Simulation summary

Q: What does DFT-LDA give for C14H4Se12 (P21) (on the lattice of C14H4S12)?
A: The mean electron effective mass is 3.51 electron masses.

Task: estimate the HSE06 hybrid DFT result for LuFeGe2 (Cmcm) (-4.5% biaxial strain in the (001) plane).
Answer: volume 17 Å³ per atom

Q: What does GW (G0W0@PBE) give for antifluorite Li2Se?
A: The theoretical smallest direct gap is 5.155 eV.

Q: What does DFT-LDA give for InGa3As2Sb2 (Pmm2) (remark: doubtful: it includes the strain energy of another functional's geometry)?
A: The formation energy is -0.2 eV per atom.